First-principles data

crystal  system  functional  remark  d_min(C_ads-Ta_surf) [Å]  d_min(F_ads-Ta_surf) [Å]  largest Δd(C-C) on adsorption [Å]  largest Δr(C–F) upon adsorption [Å]
hexafluorobutadiene adsorbed on bare cubic TaN(100), distorted  molecular adsorption, coverage 0.65 nm⁻²  r2SCAN+rVV10  the thin slab distorts; the surface is metastable, as it has a lower form; at best metastable, as a reacted form is lower in r2SCAN+rVV10  2.27  2.45  0.200  0.158